First-principles data

| Crystal | System | Method | Remark | Result |
|---|---|---|---|---|
| an O vacancy near the interface of amorphous HfO2 on amorphous Al2O3 | 0.9 Å into the amorphous Al2O3 from interface 1, at a site bonded to 2 Al + 1 Hf | HISS | one site in one model; a lower structure may be missing; the same calculation in HSE06 missed its lab check | effective correlation energy U (charge +1) -0.57 eV |
| C vacancy near the SiO₂/4H-SiC(11̄00) interface | 1.2 Å into the 4H-SiC from interface 2, at a site bonded to 4 Si | DFT-r2SCAN | one site in one model; the same calculation in HSE06 missed its lab check | effective correlation energy U (charge 0) 1.26 eV |
| a Ga vacancy near the interface of pseudomorphic Al0.25Ga0.75N on GaN(0001) | 4.2 Å into the Al0.25Ga0.75N from interface 1, the Ga face, (0001), of GaN against Al0.25Ga0.75N, at a site bonded to 4 N | HISS | one site in one model; a broken-symmetry spin state; the same calculation in HSE06 missed its lab check | effective correlation energy U (charge 0) 0.25 eV |
| a Ga vacancy near the interface of HfO2 on GaN(0001) | 3.5 Å into the GaN from interface 1, the Ga face, (0001), of GaN against HfO2, at a site bonded to 4 N | DFT-r2SCAN | one site in one model; a lower electronic state wasn't relaxed; the defect moves or rebonds away from this site; includes a wider rearrangement of the stack; the same calculation in HSE06 missed its lab check | effective correlation energy U (charge +2) 0.98 eV |
| H interstitial near the interface of SiO₂ on Si(001) at −1.5% biaxial strain | 1.4 Å into the amorphous SiO2 from interface 1, bonded to 1 Si at charge +1, bonded to 1 O at charge -1 | HISS | one site in one model; its rebonding leaves an atom further out short of a bond; the H stays a proton, with its electrons on the stack's own atoms; the same calculation in HSE06 missed its lab check | effective correlation energy U (charge 0) -0.28 eV |
| Ga vacancy near the interface of SiO₂ on the polar faces of GaN | 3.3 Å into the GaN from interface 1, the Ga face, (0001), of GaN against SiO2, at a site bonded to 4 N | HISS | one site in one model; the defect moves or rebonds away from this site; a broken-symmetry spin state; the same calculation in HSE06 missed its lab check | effective correlation energy U (charge +2) -0.30 eV; effective correlation energy U (charge +1) 0.20 eV |
| H interstitial near the m-ZrO₂(001)/a-SiO₂ interface | 0.1 Å into the amorphous SiO2 from interface 1, bonded to 1 O at charge +1, bonded to 1 Si + 1 Zr at charge -1 | DFT-HSE06 | one site in one model; the H stays a proton, with its electrons on the stack's own atoms; a charge may be bound only by the small cell; this method missed its lab check | effective correlation energy U (charge 0) -1.51 eV |
| S_O near the a-HfO₂/monolayer MoS₂ interface | 0.9 Å into the amorphous HfO2 from interface 2, at a site bonded to 3 Hf | HSE06+D3(BJ) | one site in one model; a nearby site is lower; a lower state of another sort isn't counted; includes a wider rearrangement of the stack; this method missed its lab check | effective correlation energy U (charge +1) -1.18 eV |
| interstitial H near the interface of amorphous ZrO2 on amorphous Al2O3 | 0.3 Å into the amorphous Al2O3 from interface 2, bonded to 1 O at charge +1, bonded to 2 Zr at charge -1 | DFT-HSE06 | one site in one model; the H stays a proton, with its electrons on the stack's own atoms; this method missed its lab check | effective correlation energy U (charge 0) -2.29 eV |
| interstitially incorporated O close to where an amorphous HfO₂ film meets a single layer of WS₂ | 0.1 Å into the monolayer WS2 from interface 1, bonded to 1 S at charge 0, bonded to 1 H + 1 Hf at charge -2 | r2SCAN+rVV10 | one site in one model; the defect moves or rebonds away from this site; the same calculation in HSE06 missed its lab check | effective correlation energy U (charge -1) -1.59 eV |
| interstitial H near the HfO₂/In-terminated InP(001) interface | 1.3 Å into the InP from interface 2, the lower cation-terminated (001) face of InP against HfO2, bonded to 1 O at charge +1, bonded to 1 Hf + 1 In at charge -1 | DFT-HSE06 | one site in one model; its depth differs with its charge; this method missed its lab check | effective correlation energy U (charge 0) -2.49 eV |
| a Ge vacancy near the interface of SiO2 on Si0.75Ge0.25(110) strained to Si | 6.5 Å into the Si0.75Ge0.25 from interface 2, at a site bonded to 1 Ge + 3 Si | DFT-HSE06 | one site in one model; includes a wider rearrangement of the stack; this method missed its lab check | effective correlation energy U (charge -1) 0.28 eV |
| an O vacancy near the interface of orthorhombic HfO2(100) on amorphous SiO2 | 4.5 Å into the orthorhombic HfO2 from interface 1, at a site bonded to 3 Hf | DFT-r2SCAN | one site in one model; the same calculation in HSE06 missed its lab check | effective correlation energy U (charge 0) 1.16 eV; effective correlation energy U (charge -1) -0.23 eV |
| N substituting for O near the a-Al₂O₃/a-InGaZnO₄ interface | 2.6 Å into the amorphous Al2O3 from interface 2, at a site bonded to 2 Al | TASK | one site in one model; includes a wider rearrangement of the stack; not converged with the cell's size; an unsure charge correction; its depth differs with its charge; the same calculation in HSE06 missed its lab check | effective correlation energy U (charge +4) 1.45 eV; effective correlation energy U (charge +3) -1.85 eV |
| N_O defect in a-Ga-Zn-O (Ga/Zn = 1/2) | at an O site originally bonded to Ga at 1.89 Å, Ga at 1.95 Å, Zn at 2.09 Å, Zn at 2.15 Å | DD-PBE0 | a learned potential made the glass; not checked against measurements, and a related check on crystals missed; a single hole may be bound too weakly; one site in one model; may include the glass's own relaxation | effective correlation energy U -0.53 eV |
| oxygen interstitial defect in a-In-Zn-O, In/Zn = 5/1 | at a site where it rests at charge 0 as a peroxide ion, with O bonded to Zn at 2.02 Å, Zn at 2.04 Å, In at 2.26 Å, and O bonded to In at 2.14 Å, In at 2.15 Å | DFT-r2SCAN | a learned potential made the glass; not checked against measurements, and a related check on crystals missed; a single hole may be bound too weakly; one site in one model; includes a lasting rearrangement of the glass; in a larger cell the conduction band may take its electrons | effective correlation energy U 0.77 eV |
| N on O's site near the interface of amorphous HfO2 on amorphous InGaZn4O7 | 1.7 Å into the amorphous HfO2 from interface 2, at a site bonded to 3 Hf | DFT-r2SCAN | one site in one model; includes a wider rearrangement of the stack; the same calculation in HSE06 missed its lab check | effective correlation energy U (charge 0) -0.48 eV |
| O vacancy near the interface of a-Al₂O₃ on ML MoS₂ | 4.4 Å into the amorphous Al2O3 from interface 1, at a site bonded to 3 Al | HSE06+D3(BJ) | one site in one model; includes a wider rearrangement of the stack; not converged with the cell's size; a lower structure may be missing; this method missed its lab check | effective correlation energy U (charge +1) -0.45 eV |
| O interstitial in amorphous Ga₂O₃ | at a site where it rests at charge 0 as a peroxide ion, with O bonded to Ga at 1.93 Å, Ga at 1.95 Å, and O bonded to Ga at 1.93 Å | HISS | a learned potential made the glass; not checked against measurements, and a related check on crystals missed; a single hole may be bound too weakly; one site in one model; includes a lasting rearrangement of the glass | effective correlation energy U -0.74 eV |
| an As vacancy near the interface of Al2O3 on In0.5Ga0.5As(110) | 3.1 Å into the In0.5Ga0.5As from interface 1, the upper (110) face of In0.5Ga0.5As against Al2O3, at a site bonded to 2 Ga + 2 In | DFT-HSE06 | one site in one model; not converged with the cell's size; this method missed its lab check | effective correlation energy U (charge +2) -0.33 eV |
| interstitial H near the interface of Al2O3 on Ge(001) | 0.5 Å into the amorphous Al2O3 from interface 2, the lower (001) face of Ge against Al2O3, bonded to 1 O at charge +1, bonded to 1 O at charge -1 | DFT-HSE06 | one site in one model; the H stays a proton, with its electrons on the stack's own atoms; not converged with the cell's size; this method missed its lab check | effective correlation energy U (charge 0) -2.43 eV |
| oxygen vacancy near the interface between amorphous Al₂O₃ and ZnO(112̄0) | 0.5 Å into the ZnO from interface 1, at a site bonded to 1 Al + 3 Zn | DFT-r2SCAN | one site in one model; the same calculation in HSE06 missed its lab check | effective correlation energy U (charge +1) -0.42 eV |
| N on O's site near the interface of amorphous HfO2 on amorphous InGa3Zn2O8 | 2.3 Å into the amorphous InGa3Zn2O8 from interface 1, at a site bonded to 2 Ga + 1 In | TASK | one site in one model; includes a wider rearrangement of the stack; not converged with the cell's size; its depth differs with its charge; the same calculation in HSE06 missed its lab check | effective correlation energy U (charge +4) 1.30 eV; effective correlation energy U (charge +3) -0.05 eV |
| In_As close to the HfO₂–InAs(001) interface, InAs In-terminated | 1.1 Å into the InAs from interface 2, the lower cation-terminated (001) face of InAs against HfO2, at a site bonded to 4 In | DFT-r2SCAN | one site in one model; includes a wider rearrangement of the stack; its depth differs with its charge; the same calculation in HSE06 missed its lab check | effective correlation energy U (charge 0) 0.53 eV |
| nitrogen vacancy near the interface of (11̄00)-oriented GaN with Si₃N₄ | 1.6 Å into the GaN from interface 2, at a site bonded to 4 Ga | HISS | one site in one model; a charge may be bound only by the small cell; the same calculation in HSE06 missed its lab check | effective correlation energy U (charge -2) -0.27 eV |
| vacant Si site near the boundary between Si₃N₄ and a Si(001) substrate | 5.4 Å into the Si from interface 1, at a site bonded to 4 Si | HISS | one site in one model; the same calculation in HSE06 missed its lab check | effective correlation energy U (charge +1) 0.10 eV; effective correlation energy U (charge 0) 1.05 eV; effective correlation energy U (charge -1) 0.31 eV |
| regular N atom (as a self-trapping site) near the interface of SiO2 on Si3N4 | 3.1 Å into the amorphous Si3N4 from interface 1, at a site bonded to 3 Si | HISS | one site in one model; the same calculation in HSE06 missed its lab check | effective correlation energy U (charge -1) 0.59 eV |
| hydrogen at an interstitial site near the junction of orthorhombic-phase Hf₀.₅Zr₀.₅O₂(100) and amorphous Al₂O₃ | 3.6 Å into the amorphous Al2O3 from interface 1, bonded to 1 O at charge +1, bonded to 2 Al at charge -1 | DFT-HSE06 | one site in one model; includes a wider rearrangement of the stack; this method missed its lab check | effective correlation energy U (charge 0) -3.21 eV |
| oxygen interstitial defect in a-Ga-Zn-O, Ga/Zn = 1/5 | at a site where it rests at charge 0 as a peroxide ion, with O bonded to Ga at 1.93 Å, Zn at 2.03 Å, Zn at 2.18 Å, and O bonded to Zn at 2.07 Å, Ga at 2.25 Å | HISS | a learned potential made the glass; not checked against measurements, and a related check on crystals missed; a single hole may be bound too weakly; one site in one model; includes a lasting rearrangement of the glass | effective correlation energy U -0.49 eV |
| V_Ge near the SiO₂/Si₀.₅Ge₀.₅(001) interface with Si₀.₅Ge₀.₅ coherently strained to Si | 9.0 Å into the Si0.5Ge0.5 from interface 2, at a site bonded to 2 Ge + 2 Si | DFT-HSE06 | one site in one model; a nearby site is lower; a lower state of another sort isn't counted; not converged with the cell's size; this method missed its lab check | effective correlation energy U (charge 0) 0.47 eV; effective correlation energy U (charge -1) 0.22 eV |
| C vacancy near the Al₂O₃/4H-SiC(0001) interface | 1.4 Å into the 4H-SiC from interface 1, the Si face, (0001), of 4H-SiC against Al2O3, at a site bonded to 4 Si | TASK | one site in one model; the same calculation in HSE06 missed its lab check | effective correlation energy U (charge -1) -0.49 eV |
| interstitial O atom near the interface of Al₂SiO₅ with GaN(0001) | 3.1 Å into the amorphous Al2SiO5 from interface 2, the N face, (000-1), of GaN against Al2SiO5, bonded to 1 Al + 1 O at charge +1, bonded to 1 Al + 1 Si at charge -2 | DFT-HSE06 | one site in one model; includes a wider rearrangement of the stack; the defect moves or rebonds away from this site; this method missed its lab check | effective correlation energy U (charge -1) -0.43 eV |